* Be2 Pt1 Ru1 (#225): the Boltzmann equation for a metal (r2SCAN, scaled by Ziman's formula, with PBEsol's spin-orbit correction) phonon-limited resistivity at 77 K from the Ziman formula (r2SCAN, including any spin-orbit correction) 1.23 μΩ·cm
* Sn4P3 (R-3m): the Boltzmann equation for a metal (r2SCAN, scaled by Ziman's formula, with PBEsol's spin-orbit correction) phonon-limited resistivity at 77 K from the Ziman formula (r2SCAN, including any spin-orbit correction) 3.66 μΩ·cm
* Pt1 Sc3 Zn2 (#164): the Boltzmann equation for a metal (r2SCAN, scaled by Ziman's formula, with PBEsol's spin-orbit correction) phonon-limited resistivity at 77 K from the Ziman formula (r2SCAN, including any spin-orbit correction) 9.99 μΩ·cm
* In1 Pt2 Y1 (#194): the Boltzmann equation for a metal (r2SCAN, scaled by Ziman's formula, with PBEsol's spin-orbit correction) phonon-limited resistivity at 77 K from the Ziman formula (r2SCAN, including any spin-orbit correction) 5.54 μΩ·cm
* In1 S2 Ta1 (#187): the Boltzmann equation for a metal (r2SCAN, scaled by Ziman's formula, with PBEsol's spin-orbit correction) phonon-limited resistivity at 77 K from the Ziman formula (r2SCAN, including any spin-orbit correction) 8.28 μΩ·cm
* ordered Hf0.5Zr0.5N (#123): the Boltzmann equation for a metal (r2SCAN, scaled by Ziman's formula, with PBEsol's spin-orbit correction) phonon-limited resistivity at 77 K from the Ziman formula (r2SCAN, including any spin-orbit correction) 1.83 μΩ·cm
* Hf4C3N (Pm-3m): the Boltzmann equation for a metal (r2SCAN, scaled by Ziman's formula, with PBEsol's spin-orbit correction) phonon-limited resistivity at 77 K from the Ziman formula (r2SCAN, including any spin-orbit correction) 1.38 μΩ·cm
* Ir1 La1 O1 P1 (#129): the Boltzmann equation for a metal (r2SCAN, scaled by Ziman's formula, with PBEsol's spin-orbit correction) phonon-limited resistivity at 77 K from the Ziman formula (r2SCAN, including any spin-orbit correction) 6.64 μΩ·cm